First-principles data

According to r²SCAN, Sr2NiCuAl4 (space group Amm2) has a Vzz(Ni) of -2.14 ×10²¹ V/m², an EFG asymmetry parameter η at the Ni site of 0.58, an abs(CQ) for Ni of 8.38 MHz, a highest pure quadrupole resonance frequency of nickel of 4.42 MHz, a Vzz(Cu) of 1.94 ×10²¹ V/m² and an EFG asymmetry parameter η at the Cu site of 0.82.
According to r²SCAN, RbAu(SO4)2 (space group P-1) has a number of electrons in occupied 2p states per O atom of 4.8 and an oxygen 2p band centre (filled states only, valence band top at zero) of -3.10 eV.
At the r²SCAN level, NiCuSi (space group P21/m) shows a width of the energy range where the principal components of Re ε differ in sign of 0.00 eV and a ⟨ε2^inter⟩ (800–2500 nm) of 36.
At the r²SCAN+rVV10 level, LaMgSb2 (space group P4/nmm) shows an average volume per atom of 27.9 Å^3/atom.
According to r²SCAN, Cu3Ag (space group I4/mmm) has a free-carrier plasma energy without interband screening of 9.00 eV, a lowest bare plasma energy over all polarisations of 8.92 eV, a first (lowest) plasmon energy of 8.98 eV, a plasmonic figure of merit −ε′/ε″ at 633 nm of 1.7, a total solar absorptance of an opaque surface of 18 % and a daylight transmission at 10 nm thickness of 44 %.
According to r²SCAN+U, Mg6ZnFeO8 (space group Cmmm) has a dNN(Zn–O) of 2.09 Å, a dNN(Fe–O) of 2.11 Å and a dNN(Mg–O) of 2.11 Å.
According to r²SCAN+rVV10, La3IrS2 (space group Immm) has a calculated energy gap of 0.00 eV.
According to r²SCAN, Ca6(Te2O6)(TeO3)2Br4 (space group C2/m) has a mean net atomic charge of Ca from Bader analysis of 1.64 e, a mean net atomic charge of Te from Bader analysis of 2.29 e, a mean net atomic charge of Br from Bader analysis of -0.80 e and a mean net atomic charge of O from Bader analysis of -1.32 e.
According to r²SCAN+U, Sr3Fe2PdO9 (space group P-3m1) has a CIE 1976 lightness of 64, a CIE a* of -7, a CIE 1976 b* coordinate of 3 and a CIELAB chroma C* of 8.
At the r²SCAN level, NaNd2IrO6 (space group P21/c) shows a maximum atomic-sphere spin moment excluding 4f moments of 0.83 μ_B and a min E(other magnetic orders) − min E(altermagnetic orders) of -11 meV per magnetic atom.
According to r²SCAN, ErPdSi (space group Pmmn) (remark: metallic, and in good metals electrons carry most of the heat) has a B/G of 2.10, a longitudinal sound velocity of 4.72 km s⁻¹, a transverse sound velocity of 2.55 km s⁻¹, an average elastic wave velocity vm of 2.85 km s⁻¹, a Debye temperature TD of 322 K and a minimal lattice thermal conductivity (k_min) of 0.79 W/(m K).
According to r²SCAN+rVV10, C10H7Br3N2O (space group P-1) has an elastic constant C24 of -3.6 GPa, an elastic constant C25 of -3.2 GPa, an elastic constant C26 of 0.2 GPa, an elastic constant C34 of 0.8 GPa, an elastic constant C35 of -2.4 GPa and an elastic constant C36 of -1.7 GPa.